Simulation summary

formula & space group & system & functional & mean density of states in a window of roughly ±0.4 eV centred on E$_{F}$ [states/eV per atom] \\
\hline
L12 TiPd$_{3}$ & Pm$\bar{3}$m & W on the Ti site (W$_\text{Ti}$), 1/8 substitution & PBEsol & 1.044 \\
intermetallic CaMg$_{2}$Rh & Pnma & In on the Mg site (In$_\text{Mg}$), 1/16 substitution & HSE06 & 0.406 \\